Calculated properties

Crystal, Symmetry, Case, Theory, Work function [eV]
TiNb5C5(001) surface, "C2/m, no. 12", "outermost layer Nb, subsurface NbC", r2SCAN, 2.99